DFT results

compound & case & theory & remark & spacing of the (q/q−1) and (q+1/q) charge transition levels, U_eff = ε(q/q−1) − ε(q+1/q), at q = 0 [eV] \\
\hline
interstitial H near the interface of Al2O3 on cation-terminated In0.5Ga0.5As(001) & 7.3 Å into the In0.5Ga0.5As from interface 1, the upper cation-terminated (001) face of In0.5Ga0.5As against Al2O3, bonded to 1 As at charge +1, bonded to 1 Ga at charge -1 & TASK & one site in one model; the same calculation in HSE06 missed its lab check & -0.77 \\